{"compound": "Hf₅CuPb₃", "space_group": "No. 193", "system": "structure optimized with r2SCAN", "method": "HSE", "⟨vF⟩ [×10⁵ m/s]": 3.79}